Computed values

* the gas-phase dissociative ionization e⁻ + CF3COF → CF3⁺ + FCO + 2 e⁻, parent molecule: trifluoroacetyl fluoride: PBE0-D3(BJ)//ωB97X-D3(BJ) thermochemical threshold Eth(0 K) 12.77 eV
* dried a-SiO2 with strained, exposed Si atoms and 1.4 free OH groups per nm², B atom (in BF2; bonded to 2 F, and to O of the surface) of reacted BF3 (split into BF2 (on O) and F (on Si)), at a coverage of 0.69/nm²: PBEsol ΔSCF on r2SCAN+rVV10 geometries (remark: not checked against measurements; one small patch, and a learned potential made the glass; the surface is metastable, as it has a lower form; other products may be lower) B 1s binding energy shift relative to B bonded to 3 F in gas-phase BF3 -1.98 eV
* one W-for-Si substitution 1.9 Å deep in NbSi2(10-12) with Si termination: rev-vdW-DF2 (remark: this method missed its lab check on pure metals) W_Si defect formation energy with chemical potentials from solid W and solid Si 2.08 eV, segregation energy ΔE_seg referenced to a like site 4.1 Å beneath the surface (negative values favour this site) -0.33 eV
* gaseous IrCp(NMe3), name: (cyclopentadienyl)(trimethylamine)iridium: ωB97M-V//ωB97X-D3(BJ) Ir 5d contribution to the orbital from which the electron is removed in vertical ionisation 38 %, C 2p contribution to the orbital from which the electron is removed in vertical ionisation 29 %, Ir 6s contribution to the orbital from which the electron is removed in vertical ionisation 25 %, proportion of the orbital vacated on vertical ionisation lying outside the occupied shells of the free atoms 6 %, √⟨r²⟩ of the orbital emptied upon vertical ionization 1.9 Å
* polar orthorhombic (Pca21) Hf0.5Zr0.5O2 with La on 6.25% of the cation sites and compensating vacancies on 1.56% of the O sites, coherent with the (111) plane of the polar phase at +1% biaxial strain, in its own most stable orientation, one SQS supercell (Hf15Zr15La2O63): DFT (LDA) (remark: not checked against measurements) shortest cell edge in the pseudocubic setting 5.044 Å, intermediate pseudocubic lattice parameter 5.078 Å, longest pseudocubic axis 5.242 Å
* a-La2O3 on a-HfO2, O atom (bonded to 4 La at 2.23 to 2.72 Å; 1.5 Å into the amorphous La2O3 from the interface) in a stack: hybrid DFT (HSE06) (remark: one small model of the interface) O IAO charge (ground state) -0.74 e
* the reaction Ti(CH3CH(CH3)O)4* → Ti(CH3CH(CH3)O)3(CH3C(CH3)O)* + H* on Si-terminated C49-TiSi2(021) (axes a < c < b): rev-vdW-DF2 C-H bond length in the transition state (breaking bond) 1.78 Å, TS imaginary mode frequency with a frozen slab (absolute value) 513 cm⁻¹, net charge on the adsorbate at the saddle point (Bader partitioning) -1.10 e, zero-point energy contribution to the forward activation barrier -0.20 eV
* the gas-phase reaction V(NEt2)4 → VH(NEt2)3 + EtN=CHMe: transition-state theory on PBE0-D3(BJ) (remark: not checked against measurements) decadic logarithm of k∞ in s⁻¹ at a temperature of 200 °C -10.5, decadic logarithm of k∞ in s⁻¹ at a temperature of 300 °C -6.4, decadic logarithm of k∞ in s⁻¹ at a temperature of 400 °C -3.5
* wurtzite-structure GaN with 16.7% of its cation sites occupied by La, (0001) thin film under -1% biaxial strain, one quasirandom Ga40La8N48 supercell: r2SCAN+rVV10 volume per cation 25.01 Å3, c/a 1.637, mean internal coordinate u 0.3769, mean biaxial stress (tension positive) -3.3 GPa
* N + Cu system (two neutral atoms in free space), lowest-lying state found, central collision (b = 0), energy in the centre-of-mass frame: scalar-relativistic CCSD(T) (remark: not checked against measurements) apsis of the collision at 1 eV 1.385 Å, apsis of the collision at 3 eV 1.303 Å, apsis of the collision at 10 eV 1.150 Å, apsis of the collision at 30 eV 0.960 Å, apsis of the collision at 100 eV 0.728 Å, apsis of the collision at 300 eV 0.543 Å
* CH3NCH(O)O adsorbed on Cu(111): rev-vdW-DF2 (remark: some starts fell apart, so it may be short-lived) minimum bond length from adsorbed-species nitrogen to surface copper 2.06 Å, minimum bond length from adsorbed-species carbon to surface copper 2.31 Å, minimum bond length from adsorbed-species oxygen to surface copper 2.05 Å, longest C–H bond in the adsorbed species 1.11 Å, longest C–N bond in the adsorbed species 1.49 Å, longest C–O bond in the adsorbed species 1.44 Å
* Cl + W system (two neutral atoms in free space), lowest-energy state found, ratio of the interatomic potential to the unscreened nuclear repulsion: scalar-relativistic r2SCAN (remark: not checked against measurements; lacks spin-orbit coupling, which matters here) interatomic screening function at 1 Å separation 0.00726, interatomic screening function at 1.1 Å separation 0.00512, interatomic screening function at 1.2 Å separation 0.00354, interatomic screening function at 1.3 Å separation 0.00240, interatomic screening function at 1.4 Å separation 0.00158, interatomic screening function at 1.5 Å separation 0.000966
* the aqueous cleavage of the Si-H bond of Si(OSiH3)(SiH3)2-H (a cluster model of silicon's native oxide) by water, 3 further explicit waters, in pure water, associative path: DLPNO-CCSD(T)/CBS//B3LYP-D4 plus ωB97M-V/SMD solvation (remark: this method missed its lab check; in ωB97M-V/SMD it lies below a neighboring minimum, so is no barrier from that side) G(TS1) − ΣG(isolated reactants) at 25 °C (Si–O bond formation and 2 H transfers) 110.3 kJ mol⁻¹
* F dopant at the O site of amorphous Ga-Zn-O with cation ratio Ga:Zn = 1:2, O site, first-shell Zn at 1.90, 1.92, 1.95 and 2.04 Å in the undefected cell: HSE06 (relaxed in HSE06) (remark: a learned potential made the glass; not checked against measurements; one site in one model) O vacancy filling energy relative to ½F2 (q = 0 empty, q = +1 filled, EF at the CBM, negative if exothermic) -3.79 eV, O vacancy filling energy relative to ½F2 (q = +2 empty, q = +1 filled, EF at the CBM, negative if exothermic) -4.61 eV
* thiophene adsorbed on β-Si3N4(0001) with 6.0 NH2 and 6.0 NH per nm², molecular adsorbate, areal density 0.67 nm⁻²: HSE06-D3//r2SCAN+rVV10 (remark: not checked against measurements) energy of adsorption, negative when adsorption is favorable -0.46 eV
* monoclinic Ga2O3, zinc at the gallium position, 4i site, CN = 4 (O), mean d = 1.85 Å: DFT (r2SCAN) r_min(Zn–O), charge state q = 0 1.88 Å, Zn displacement from the ideal lattice site, charge state 0 0.10 Å, r_min(Zn–O), charge state q = -1 1.91 Å, Zn displacement from the ideal lattice site, charge state -1 0.02 Å
* dissociative electron capture by gaseous RuI2(CO)4 to form the RuI2(CO)3⁻ anion and neutral CO: r2SCAN-D4//ωB97X-D3(BJ) (remark: not checked against measurements) thermochemical threshold Eth(0 K) -1.67 eV
* gas-phase dissociative ionization e⁻ + InMe2(OCH2CF3) → InMe2 + OCH2CF3⁺ (rearranged) + 2 e⁻: r2SCAN-D4//ωB97X-D3(BJ) (remark: not checked against measurements) thermochemical threshold Eth(0 K) 11.45 eV
* H-covered Ge(001)-2×1, with its top layer of Si, band of the bend of SiH bonded to two Ge (the higher in wavenumber of 2 such; one mode per cell) at the reacting site after the step H* + H* → H2(g) (with both atoms from the first of two neighbouring top atoms that aren't dimerised (SiH-H and SiH-H); each site atom also has an outer H), simulation cell of 2.6 nm²: r2SCAN+rVV10 (remark: the product may have lower forms) harmonic frequency 642 cm⁻¹, harmonic band position after H → D exchange 484 cm⁻¹
* single Li atom on suspended graphene with a hexavacancy (one C6 ring missing) whose 6 rim atoms are each saturated with one H: r2SCAN+rVV10 (remark: not checked against measurements) permeation barrier across the sheet, referenced to the landing site 1.21 eV
* the gas-phase ion-pair formation e⁻ + SnMe4 → SnMe3⁺ + CH3⁻ + e⁻: B2GP-PLYP-D3(BJ)//ωB97X-D3(BJ) (remark: not checked against measurements) thermochemical threshold Eth(0 K) 9.27 eV
* Lu-substituted AlN in the rocksalt structure (Lu cation-site fraction 50%), unstressed, disorder represented by a single Al24Lu24N48 quasirandom cell: DFT (r2SCAN) (remark: not checked against measurements) cell length a 4.475 Å
* amorphous multicomponent oxide with In, Ga and Zn cations in a mole ratio of 3:1:2, O atom (neighbours In at 2.07 Å (which has 5 O), In at 2.08 Å (4 O), In at 2.19 Å (6 O); 2.3 Å from the defect) at an O vacancy holding one H (charge +1; as H on metal; the missing O was bonded to 2 In and 1 Ga; nearest metals Ga at 1.8 Å, In at 2.2 Å, In at 2.4 Å, Ga at 3.4 Å and Zn at 3.5 Å): DFT (r2SCAN) (remark: such values missed their lab check; a learned potential made the glass) C_Q(¹⁷O) 5.10 MHz, quadrupolar asymmetry 0.30
* O in place of one Ta atom 0.6 Å below the N-terminated ε-TaN(10-11) surface, O relaxes off the site: r2SCAN+rVV10 on rescaled rev-vdW-DF2 geometries (remark: the same calculation in rev-vdW-DF2 missed its lab check on pure metals; metastable, as the impurity lies over 1 eV lower away from the site) incorporation energy of O in place of Ta (vs. gaseous H2O less H2 for O, crystalline Ta for the removed atom) 1.17 eV
* Pca2₁ Hf0.5Zr0.5O2 with La on 12.5% and W on 6.25% of the cation sites, at zero stress, single quasirandom Hf13Zr13La4W2O64 supercell without domain walls, tensor axes: 1 long axis, 3 along P (P = 0 in fluorite): DFT (r2SCAN) (remark: not checked against measurements) C11 195 GPa, C22 332 GPa, C33 312 GPa, C23 118 GPa, C13 51 GPa, C12 95 GPa
* a-InGaZnO4, In atom (neighbours O at 2.07, 2.12, 2.13, 2.14 and 2.36 Å; nearest metal Zn at 3.20 Å; 2.57 Å from the defect) at an O vacancy (charge +2; the missing O was bonded to 1 In, 1 Ga and 1 Zn; nearest metals Zn at 2.3 Å, In at 2.6 Å, Ga at 2.7 Å, Zn at 3.2 Å and In at 3.4 Å): DFT (r2SCAN) (remark: not checked against measurements; a learned potential made the glass; without the cell's charged background, about 0.2 eV higher per unit of positive charge; with the core hole its sign may differ) initial-state contribution to the In 1s binding energy shift from the average over In atoms in the defect-free film 0.23 eV, initial-state In 1s core-level binding energy shift relative to the same atom in the defect-free structure 0.57 eV
* bare a-HfO2 slab, reaction Hf* + HCOOH(g) → Hf(HCOO)* + H* (on O) at a top Hf atom (originally bonded to 5 O), cell area 1.19 nm²: HSE06-D3(BJ)//r2SCAN+rVV10 (remark: not checked against measurements; one patch of a glass that a learned potential made) ΔE_rxn for the ligand-uptake step -2.79 eV
* GeO2 (amorphous), reaction Ge-O + H2 → Ge-H + H-O of one molecule with one Ge-O bond, for one representative 1.75 Å Ge–O bond, attacked Ge coordinated by 4 O, leaving O by 2 Ge, Ge–O–Ge angle 132°: r2SCAN on r2SCAN+rVV10 geometries (remark: the same calculation in r2SCAN+rVV10 missed its lab check on reaction energies; a learned potential made the glass; reducing the cations instead may be far more favourable) energy of the product minus that of the free molecule plus the empty glass 0.51 eV
* gaseous BMe2Cl, name: chlorodimethylborane: binary-encounter-Bethe (BEB) theory on Hartree-Fock orbitals with an ωB97M-V threshold (remark: not checked against measurements) Maxwellian electron-impact ionization rate coefficient at Te = 2 eV 1.5e-16 m³/s, Maxwellian electron-impact ionization rate coefficient at Te = 3 eV 1.5e-15 m³/s, Maxwellian electron-impact ionization rate coefficient at Te = 5 eV 1.2e-14 m³/s, Maxwellian electron-impact ionization rate coefficient at Te = 10 eV 6.9e-14 m³/s
* V_Sn in free-standing phosphorene-like (puckered) monolayer SnSe: r2SCAN+rVV10 (remark: not checked against measurements) neutral formation energy referenced to α-Sn 1.33 eV, formation energy in charge state 0 with the chemical potentials at the Sn-rich limit 1.33 eV, formation energy in charge state 0 with the chemical potentials at the Se-rich limit 0.68 eV
* a-In2O3, O atom (bonded to 3 In; 3.85 Å from the defect) at interstitial H (charge -1; as H on metal; nearest metals In at 1.9 Å, In at 2.0 Å, In at 2.8 Å, In at 2.8 Å and In at 3.1 Å): DFT (r2SCAN) (remark: such values missed their lab check; a learned potential made the glass; usually not the lowest form at this charge; includes a lasting rearrangement of the glass) C_Q(¹⁷O) 2.39 MHz, quadrupolar asymmetry 0.32
* hcp Mg (P6_3/mmc, no. 194): PBEsol + Boltzmann transport ρa(373 K), phonon-limited 5.11 μΩ-cm, electrical resistivity due to phonon scattering at 373 K, current along c 4.32 μΩ-cm, phonon-limited electrical resistivity at 373 K, averaged over directions 4.81 μΩ-cm